Computed values

crystal  space group  method  remark  mixing energy relative to Ba2InGaO5 and Sr2InGaO5 in the Ima2 structure [meV atom⁻¹]
BaSrInGaO5  Cm, monoclinic  hybrid DFT (HSE06)  doubtful: it includes the strain energy of another functional's geometry  10.01